Simulation summary

Calculations on Ni deposited on a-ZrO2 with r²SCAN (remark: a learned potential made the glass; this method failed a lab check: effective work function on HfO₂) yield an effective gate work function φ_m,eff of 4.30 eV.
Calculations on Pt3Rh deposited on a-HfO2 with r²SCAN (remark: a learned potential made the glass; this method failed a lab check: effective work function on HfO₂) yield an effective gate work function φ_m,eff of 5.06 eV.
Calculations on Pd on amorphous HfO2 with r²SCAN (remark: a learned potential made the glass; this method failed a lab check: effective work function on HfO₂) yield an effective gate work function φ_m,eff of 4.94 eV.
Calculations on La3Pt on amorphous ZrO2 with r²SCAN (remark: a learned potential made the glass; this method failed a lab check: effective work function on HfO₂) yield an effective gate work function φ_m,eff of 3.54 eV.
With r²SCAN, we obtain for Au3Ru deposited on a-Al2O3 (remark: a learned potential made the glass; this method failed a lab check: effective work function on HfO₂) an effective gate work function φ_m,eff of 4.93 eV.
Calculations on Pd3Ta deposited on a-HfO2 with r²SCAN (remark: a learned potential made the glass; this method failed a lab check: effective work function on HfO₂) yield an effective gate work function φ_m,eff of 4.43 eV.
With r²SCAN, we obtain for PtSi on amorphous HfSiO4 (remark: a learned potential made the glass; this method failed a lab check: effective work function on HfO₂) an effective gate work function φ_m,eff of 4.61 eV.
Calculations on Rh on amorphous ZrO2 with r²SCAN (remark: a learned potential made the glass; this method failed a lab check: effective work function on HfO₂) yield an effective gate work function φ_m,eff of 4.76 eV.
Calculations on Al3Pt on amorphous HfO2 with r²SCAN (remark: a learned potential made the glass; this method failed a lab check: effective work function on HfO₂) yield an effective gate work function φ_m,eff of 3.47 eV.
With r²SCAN, we obtain for Ca deposited on a-HfSiO4 (remark: a learned potential made the glass; this method failed a lab check: effective work function on HfO₂) an effective gate work function φ_m,eff of 3.63 eV.
Calculations on BaW deposited on a-Al2O3 with r²SCAN (remark: a learned potential made the glass; this method failed a lab check: effective work function on HfO₂) yield an effective gate work function φ_m,eff of 3.33 eV.
Calculations on MgPt on amorphous ZrO2 with r²SCAN (remark: a learned potential made the glass; this method failed a lab check: effective work function on HfO₂) yield an effective gate work function φ_m,eff of 3.88 eV.